the (01-12) Ba4ZrO6 surface [R-3c] (outermost layer half a layer of Ba, subsurface O, from the bulk band edges) was studied in r2SCAN, where its ionization potential (IP) equals 2.6 eV.
the (001) Y2MgVO6 surface [P2_1/c] (outermost layer 0.5 O (out of 2 O), subsurface Y2O2, 2 O, MgV, 2 O, Y2O2, 2 O and MgV, from the bulk band edges) was studied in HSE06, where its ionization potential (IP) equals 5.9 eV.
Within r2SCAN, the (101) surface of Ti3Pt4Bi2Sb2 [I-42m] (ending in Bi over Pt, from the bulk band edges) is found to have an ionization potential (IP) of 4.5 eV.
The (100) surface of CdZn7Se8 [F-43m] (ending in half a plane of Zn over 4 Se, from the bulk band edges) was studied in HSE06, where its ionization potential (IP) equals 5.9 eV.
Within HSE06, the (10-12) YAl3Cl12 surface [P3_112] (outermost layer Cl, subsurface 2 Cl, from the bulk band edges) is found to have an ionization potential (IP) of 9.0 eV.
Within HSE06, the (110) surface of GdNbO4 [C2/c] (ending in GdO over O, from the bulk band edges) is found to have an ionization potential (IP) of 6.2 eV.
Within HSE06, the (001) Ba2ZnF6 surface [Cmce] (outermost layer half a layer of F, subsurface F, from the bulk band edges) is found to have an ionization potential (IP) of 8.6 eV.
Within HSE06, the (10-2) Ca4Ta2O9 surface [P2_1/c] (outermost layer Ca2O, subsurface O, from the bulk band edges) is found to have an ionization potential (IP) of 5.9 eV.